TlSiP (R3m) / PBEsol / isotropic shear modulus μ (Hill approximation) 34.49 GPa / VRH Young's modulus 87.59 GPa / elastic constant C11 108.7 GPa / elastic constant C12 41.24 GPa / elastic constant C13 33.10 GPa / elastic constant C33 140.8 GPa